Calculated properties

Within r2SCAN+rVV10, the reaction O-H* + BCl3 → O-BCl2* + HCl (first ligand exchange) on amorphous InGaZnO4 with 6.9 OH per nm² (1.16 nm² cell) (remark: this method missed its lab check on barriers; a higher saddle may lie on the way; one patch of a glass that a learned potential made; other bonds change too; the products lie above the transition state; the saddle covers only part of the step) is found to have an activation barrier (from the adsorbed state) of 0.91 eV, a transition-state energy (relative to the separated reactants) of -1.51 eV and an overall barrier (largest rise from any state to a later one, desorption included) of 1.39 eV.

The reaction MoCl5 → MoCl4* + Cl* at a full inhibitor layer of bis(dimethylamino)dimethylsilane (bound by SiMe2(NMe2)2 + 2 H* → SiC4H13N* + C2H7N; 2.0 per nm²) on amorphous WO₃ with 4.1 OH/nm² (model of the native oxide on W) (1.46 nm² periodic slab model) was studied in rev-vdW-DF2//r2SCAN+rVV10 (remark: not checked against measurements; from a constrained structure, not a true saddle; one patch of a glass that a learned potential made; the reference layer relaxed to a lower form), where its activation barrier (from the adsorbed state) equals 0.50 eV.

Within ωB97M-V//r2SCAN+rVV10, the ligand transfer F* + BCl3 → Cl* + BFCl2, which hands Cl to a top In atom (originally bonded to 6 F) on InF₃(01-12) (in-plane supercell area: 1.17 nm2) (remark: r2SCAN+rVV10 missed its lab check on barriers; a lower path may exist; the saddle may be that of another motion) is found to have an activation barrier (from the adsorbed state) of 0.12 eV, a transition-state energy (relative to the separated reactants) of -0.38 eV, a reverse barrier (from an intermediate) of 0.87 eV and an overall barrier (largest rise from any state to a later one, desorption included) of 0.31 eV.

The reaction O-H* + Si(OH)(OtBu)3 → O-Si(OH)(OtBu)2* + tBuOH (Si(OH)(OtBu)3 = tris(tert-butoxy)(hydroxy)silane) on SiOCH model surface of methylated a-SiO₂ (2.8 Si-CH₃/nm², 1.4 OH/nm²) (1.45 nm² periodic slab model) was studied in ωB97M-V//r2SCAN+rVV10 (remark: r2SCAN+rVV10 missed its lab check on barriers; one patch of a glass that a learned potential made; the slab may have a lower form), where its activation barrier (from the adsorbed state) equals 1.19 eV and its transition-state energy (relative to the separated reactants) equals 0.05 eV.

The reaction H* + H* → H2(g) (recombinative desorption) at neighbouring atoms of two dimers in one row (Si-H and Si-H) on H-covered Si(001)-2×1, strained by +1.5% in its plane (2.44 nm² cell) was studied in ωB97M-V//r2SCAN+rVV10 (remark: r2SCAN+rVV10 missed its lab check on barriers), where its activation barrier equals 2.86 eV, its reverse barrier (from the adsorbed products) equals 0.23 eV and its overall barrier (largest rise from any state to a later one, desorption included) equals 2.86 eV.

Within RPBE//r2SCAN+rVV10, the reaction PH3(g) + H* → PH2* + H2(g) (exchange with a surface group; the two bonds swap partners) at a surface Si atom on H-covered Si(001)-2×1, with one C atom just under the site (2.36 nm² simulation cell) (remark: not checked against measurements) is found to have an activation barrier (from the adsorbed state) of 2.16 eV, a transition-state energy (relative to the separated reactants) of 2.30 eV, a reverse barrier (from the adsorbed products) of 2.24 eV and an overall barrier (largest rise from any state to a later one, desorption included) of 2.30 eV.

Within rev-vdW-DF2//r2SCAN+rVV10, the reaction MoOF3* + H2 → MoHF3(OH)* on amorphous TiO₂ with 4.1 OH/nm², functionalized by O-H* + MoOF₄ → O-MoOF₃* + HF (1.46 nm² periodic slab model) (remark: not checked against measurements; one patch of a glass that a learned potential made; the reference surface relaxed to a lower form) is found to have an activation barrier (from the adsorbed state) of 1.70 eV, a transition-state energy (relative to the separated reactants) of 1.60 eV and a reaction energy (from the separated reactants to the adsorbed products) of 0.88 eV.

The etch step HBr(g) → Br (held as an anion, near the surface but with no covalent bond to it) + H (on 1 O) (HBr splitting its H-Br bond, starting over Hf and O) on amorphous HfO₂ (6.7 OH/nm²) (in-plane supercell area: 1.19 nm2) was studied in r2SCAN+rVV10 (remark: not checked against measurements; no saddle was found; one patch of a glass that a learned potential made; the barrier from the intact adsorbed state is unknown), where its activation barrier (from the start of the path) equals 0.00 eV.